Simulation summary

crystal	space group	method	modulus of rigidity (Hill average) [GPa]	Hill-averaged Young's modulus [GPa]	νH	longitudinal acoustic velocity (polycrystalline average) [km s⁻¹]	transverse elastic wave velocity in the polycrystal [km s⁻¹]	θD from elastic constants [K]
CdHgZnS3	Cm	PET-OMat-S (machine-learned potential)	21.44	57.10	0.332	3.962	1.989	229.5